the aqueous equilibrium [Si(H2SiO4)(OH)3]⁻ + H4SiO4 ⇌ [Si(H2SiO4)(H3SiO4)(OH)2]⁻ + H2O, ligand, in any protonation state: silicate
functional: PBE0-D3(BJ)/SMD//B3LYP-D4 with no outer waters
remark: not checked against measurements, and ωB97M-V/SMD's mean absolute error on binding constants is 8.1 log units
decadic logarithm of K_eq at 25 °C: 5.0

α-cristobalite SiO2(101) with a single-silanol density of 4.9 × 10^14 cm⁻², etch step (*O)2SiF2 + HCl(g) + H2O(g) → (*O)SiClF2 + *OH + H2O(g) (HCl breaking the Si-O back bond, with H2O as the proton's relay; once the site has reacted with 1 HF), 1.63 nm² supercell
functional: ωB97M-V//r2SCAN+rVV10 with a CCSD(T) cluster correction
remark: r2SCAN+rVV10 missed its lab check on barriers; a higher saddle may lie on the way; the saddle covers only a later part of the step; the saddle covers only part of the step
activation barrier from the start of the path: 1.09 eV
transition-state energy relative to the separated reactants: 0.40 eV
backward barrier from the adsorbed product state: 0.57 eV

Si2N2O (Cmc21), Cu on Si's site, charge -2, spin 1/2, about C1 symmetry, nucleus: Si with 1 O at 1.57 Å and 3 N at 1.74 to 1.75 Å, 3.02 Å from the atom with the most spin
functional: r2SCAN on HSE06 geometries
N↑ − N↓ in the atom's Voronoi cell: 0.004 electrons

AuAl (No. 11), O in an interstitial position (O_i), unit cell angle β = 92°
functional: r2SCAN meta-GGA
remark: a host atom left its site as it relaxed
point-defect relaxation volume from a 240-site supercell calculation: 11.1 Å^3
shortest defect–Al distance: 1.80 Å
Bader net charge of the oxygen atom forming the defect: -1.75 e

elementary step N2H4* + O* ⟶ NH2NH* + OH* on O-precovered Mo(110) at 10.7 O per nm², supercell area of 1.12 nm²
functional: RPBE//rev-vdW-DF2
remark: the layer has a lower arrangement that the search missed; the layer rearranges into a higher form than its reference, and a lower one may exist
energy barrier measured from the isolated adsorbed reactants: 1.60 eV
reverse E_a relative to isolated adsorbed products: 1.69 eV
change in transition-state energy from the clean surface, with both energies relative to the gas: 1.35 eV

GeCl4 adsorbed at the bare (110) facet of RuAl, coverage 1.00 per nm², reacted: split into GeCl (on Ru) and 3 × Cl (on Al and Ru), 3 Ge-Cl bonds opened
functional: r2SCAN+rVV10
d_min(Cl_ads-Ru_surf): 2.41 Å
d_min(Cl_ads-Al_surf): 2.40 Å
d_min(Ge_ads-Ru_surf): 2.30 Å

OH on CoSi2(110) with mixed Co/Si termination, supercell area of 1.21 nm²
functional: r2SCAN+rVV10//rev-vdW-DF2
remark: not checked against measurements; the surface itself rearranges; may be far too high, as forms that rebuild the surface were set aside
ΔE_f per adsorbate at 14.0 nm^-2 vs. H2O(g) and H2(g), mean: -0.94 eV

gas-phase reaction BMe2(NiPr2) → BMe2(NHiPr) + propene
functional: PBE0-D3(BJ)
remark: not checked against measurements
one-step activation enthalpy at 298 K: 326.6 kJ/mol
ΔS^‡ for one step at 298 K, 1 bar: 18 J/(mol K)

clean ruthenium (0001) surface, reaction Hf(OtBu)4 → C16H35HfO4* + H* (by C-H scission; Hf(OtBu)4 = tetrakis(tert-butoxo)hafnium) at a full inhibitor layer of 3-hexyne (bound by hexyne → C6H9* + ½ H2; 3.2 per nm²), less one molecule per cell,, surface cell area 1.57 nm²
functional: optB88-vdW//r2SCAN+rVV10
remark: not checked against measurements
transition-state energy relative to the separated reactants: 0.59 eV
activation energy E_a referenced to the adsorbed state: 1.71 eV
TS energy on the inhibited surface relative to that on the uninhibited surface, each at its best site: 2.31 eV
ΔE_rxn (separated reactants → adsorbed products): -0.17 eV

electron ionization of gaseous SiH(SiH3)2 with neutral loss of SiH3SiH to leave SiH3⁺ and 2 free electrons
functional: CCSD(T)//ωB97X-D3(BJ)
remark: not checked against measurements
0 K thermochemical threshold energy: 10.63 eV

aqueous cleavage of the Sn-O bond of Sn(CH3)(OH)2-OSn(OH)2CH3 (a cluster model of a tin-oxo resist) by oxalic acid, plus 3 explicit H2O, etchant conc. 1 M, route beginning with attachment of the incoming group to the metal
functional: ωB97M-V/SMD//B3LYP-D4
remark: this method missed its lab check; no saddle was found, so a constrained structure stands in for it; includes the metal's uptake of water; the metal may hold too few waters; forms with a further bridge, which can be much lower, were left out
Gibbs free energy change at 25 °C from the separated reactants to transition state 1 (Sn-O bond-forming step): 0.8 kJ/mol

the gas-phase ligand exchange SiH2I2 + Al(CH3)3 → SiH2ICH3 + Al(CH3)2I
functional: ωB97M-V//ωB97X-D3(BJ)
Eckart-barrier tunneling enhancement factor at the highest saddle point at 100 °C: 1
Eckart-barrier tunneling enhancement factor at the highest saddle point at 200 °C: 1
Eckart-barrier tunneling enhancement factor at the highest saddle point at 300 °C: 1
Eckart-barrier tunneling enhancement factor at the highest saddle point at 400 °C: 1

amorphous In-Ga-Zn oxide (In:Ga:Zn = 1:3:2), Ga atom (bonded to 4 O; 2.42 Å from the defect) at interstitial H (charge +1; as a hydroxyl; nearest metals Ga at 2.4 Å, In at 2.7 Å, In at 2.7 Å, Ga at 3.0 Å and Zn at 3.3 Å)
functional: r2SCAN meta-GGA
remark: not checked against measurements; a learned potential made the glass; without the cell's charged background, about 0.2 eV higher per unit of positive charge; with the core hole its sign may differ
initial-state Ga 1s core-level binding energy shift relative to the Ga average in the defect-free film: 0.12 eV
initial-state Ga 1s core-level binding energy shift relative to the same atom in the defect-free structure: 0.39 eV

aqueous conversion of [Ni(C4H4O6)(H2O)5] (octahedral, triplet, ligand bound by 1 carboxyl O, protonated at alcohol O ×2) to [Ni(C4H4O6)(H2O)3] (octahedral, triplet, ligand bound by 1 alcohol OH and 2 carboxyl O, protonated at alcohol O and coordinated alcohol O), balanced by liquid water; ligand, in any protonation state: L-tartrate
functional: ωB97M-V/SMD//B3LYP-D4 with 12 explicit outer waters and a learned potential's vibrations
remark: not checked against measurements; unsure by about 10 kJ/mol
ΔG° at 25 °C: 1.0 kJ/mol

otherwise clean Si(001)-(2×1) with a Ge top layer, reaction SiCl3* → SiCl2* + Cl* (decomposition of an adsorbed fragment; the group's Cl moves to a surface Ge atom that is two bonds from its site, and its Si atom bonds to a surface Ge atom that is two bonds from its site) at the two atoms of one dimer (Ge-SiCl3 and Ge-Cl), 2.36 nm² supercell
functional: HSE06-D3(BJ)//r2SCAN+rVV10
remark: not checked against measurements
E_rxn to the product, at the best site located: 0.01 eV

cubic Y2O3, Pd substitutional on Y (PdY), 8a site, CN = 6 (O), d_avg = 2.28 Å
functional: r2SCAN with HSE06 band edges
remark: less sure for a partly filled d or f shell; the host's gap may be too narrow
(1+/0) CTL above the VBM: 2.40 eV
donor ionization energy (1+/0): 3.25 eV
acceptor ionization energy (0/1−): 2.69 eV
(0/1−) CTL below the CBM: 2.96 eV

isolated neutral Cr–Hg atom pair, lowest electronic state obtained, classical binary collision, repulsive part of the potential only, energy in the centre-of-mass frame
functional: scalar-relativistic ωB97M-V
remark: not checked against measurements
momentum-transport cross section for collisions at 100 eV: 4.68 Å²
momentum-transport cross section for collisions at 300 eV: 2.87 Å²
momentum-transport cross section for collisions at 1000 eV: 1.61 Å²
momentum-transport cross section for collisions at 3000 eV: 0.878 Å²

lone Ru adatom on the Sb-alloyed Ta(110) surface, with Sb in 25% of top-layer sites
functional: transition-state theory on RPBE with r2SCAN+rVV10's prefactor
remark: not checked against measurements; probably depends on the cell's size; the added element's arrangement is assumed; the prefactor is assumed, and may be tenfold off
Γ_ex per path for adatom exchange with a surface atom at 25 °C: 110000 s⁻¹
Γ_ex per path for adatom exchange with a surface atom at 100 °C: 3.5e+06 s⁻¹
Γ_ex per path for adatom exchange with a surface atom at 250 °C: 1.7e+08 s⁻¹
Γ_ex per path for adatom exchange with a surface atom at 400 °C: 1.5e+09 s⁻¹

TiO2 (rutile, P4₂/mnm, clean (110) surface), ligand transfer O* + CCl4 → O-CCl3* + Cl*, which hands Cl to a top Ti atom (originally bonded to 5 O), 1.15 nm² supercell
functional: RPBE//r2SCAN+rVV10
remark: not checked against measurements; other bonds change too; sensitive to the slab's thickness
E(product) − E(separated reactants): -1.26 eV

InGaZnO4 (P2/m), Zn on Ga's site, with its cations ordered, net spin 1 μB at charge 0 and 0 μB at charge -1
functional: HISS + one-dimensional multiphonon theory with HSE06 coupling
remark: other routes probably dominate; such values missed their lab check badly, and real capture can be far faster
σ_n (direct multiphonon, 300 K, q = 0): 8.9e-22 cm²

Ti(CH3)Cl3 + AlH3 → TiHCl3 + AlH2(CH3) (gas-phase ligand exchange)
functional: transition-state theory with Eckart tunneling on CCSD(T)//ωB97X-D3(BJ)
remark: not checked against measurements; a lower saddle may exist; overstated, as the saddle lies below the reactants; its basis overbinds saddles with such heavy atoms, so the barrier is probably too low
log10 of the high-pressure-limit rate constant (cm³ molecule⁻¹ s⁻¹) at 100 °C: -14.3
log10 of the high-pressure-limit rate constant (cm³ molecule⁻¹ s⁻¹) at 200 °C: -14.2
log10 of the high-pressure-limit rate constant (cm³ molecule⁻¹ s⁻¹) at 300 °C: -14.0
log10 of the high-pressure-limit rate constant (cm³ molecule⁻¹ s⁻¹) at 400 °C: -13.9

H interstitial defect near the Al2O3–Al0.25Ga0.75N(0001) interface, 3.8 Å into the amorphous Al2O3 from interface 1, the Ga face, (0001), of Al0.25Ga0.75N against Al2O3, bonded to 1 O at charge +1, bonded to 2 Al at charge -1, Fermi level at the VBM of Al0.25Ga0.75N, against H2 molecules
functional: r2SCAN meta-GGA
remark: one site in one model; not checked against measurements
formation energy of the 0 charge state: 2.19 eV
formation energy of the -1 charge state: 3.13 eV

intralayer Se_i in freestanding 1L-WSe2 (2H, biaxial strain ε = −2%)
functional: HSE06 hybrid DFT
remark: the same atoms are lower as another defect; such values missed their lab check
(2+/1+) CTL above the VBM: -0.05 eV
(2+/1+) CTL below the CBM: 2.20 eV
Fermi-level position of the +2/+1 charge-state transition, with the vacuum level as zero: -5.45 eV
(1+/0) CTL above the VBM: 0.80 eV
donor ionization energy (1+/0): 1.35 eV
Fermi-level position of the +1/0 charge-state transition, with the vacuum level as zero: -4.60 eV

O-site N dopant in amorphous InGaZnO (In/Ga/Zn = 1/2/1), at an O site with original bond lengths of 1.84 and 1.87 Å (Ga–O) and 2.33 Å (Zn–O)
functional: r2SCAN meta-GGA
remark: a learned potential made the glass; not checked against measurements, and a related check on crystals missed; a single hole may be bound too weakly; one site in one model
donor ionization energy (1+/0): 1.09 eV
(0/1−) CTL below the CBM: 0.39 eV
(1+/0) CTL above the VBM: 0.53 eV
acceptor ionization energy (0/1−): 1.24 eV

reaction Ni(CH2CHCH2)(Cp)* → Ni(CH2CHCH)(Cp)* + H* on Si-terminated NiSi2(111)
functional: optB88-vdW//rev-vdW-DF2
remark: the same calculation in rev-vdW-DF2 missed its lab check
activation energy (E_a) relative to the adsorbed reactant state: 1.36 eV
apparent activation barrier, referenced to the gas-phase reactant: -0.48 eV

gas-phase dissociation Ir(acac)(CO)2⁻ → Ir(acac)(CO)⁻ + CO, acac: acetylacetonato
functional: ωB97M-V//ωB97X-D3(BJ)
remark: not checked against measurements
energy of dissociation at 0 K: 1.69 eV

Ru vacancy on the Si-terminated (111) surface of CsCl-type RuSi, bulk-truncated surface, most stable termination
functional: PBEsol + transition-state theory with r2SCAN vibrations
remark: the same calculation in r2SCAN missed its lab check on pure metals' adatoms; this ideal face wouldn't be stable in equilibrium
base-10 logarithm of the defect diffusion coefficient (cm²/s) at 300 °C: -24.2
log10 of the surface diffusion coefficient for mass transport times layer thickness, δD_s in cm³/s, at 100 °C for the stoichiometric crystal: -57.7
log10 of the surface diffusion coefficient for mass transport times layer thickness, δD_s in cm³/s, at 300 °C for the stoichiometric crystal: -41.4
log10 of the surface diffusion coefficient for mass transport times layer thickness, δD_s in cm³/s, at 400 °C for the stoichiometric crystal: -36.9

Ir_6 on clean GaN(10-10), without surface reaction
functional: rev-vdW-DF2
remark: the same calculation in r2SCAN+rVV10 missed its lab check; a larger cell may hold a lower, longer shape; rests on an intact structure that is metastable against reacting with the surface; the flat form isn't level
energy of the heaped or upright form less the flat-lying form: 0.25 eV

gaseous SnMe(OMe)3, name: trimethoxo(methyl)tin
functional: ωB97M-V without VV10//ωB97X-D3(BJ)
remark: not checked against measurements
isotropic static electronic polarizability: 14.7 Å^3

gas-phase DEA reaction OsO2F2 + e⁻ → OsOF2 + O⁻
functional: CCSD(T)//ωB97X-D3(BJ)
remark: not checked against measurements; some of this molecule's thresholds have a large triples correction
0 K thermochemical threshold energy: 3.29 eV

ionizing electron–Zn(NCO)2 collision in the gas phase that yields the Zn(NCO) cation, a neutral NCO fragment and 2 free electrons
functional: B2GP-PLYP-D3(BJ)//ωB97X-D3(BJ)
remark: not checked against measurements
0 K thermochemical threshold energy: 13.39 eV

AlCl3/α-Al2O3(1-102) (clean surface), associative (non-dissociative) adsorption at 0.82 nm⁻²
functional: rev-vdW-DF2//r2SCAN+rVV10
remark: not checked against measurements; counts from the monomer, though the vapour can be largely dimers
E_ads (negative for stable adsorption): -3.24 eV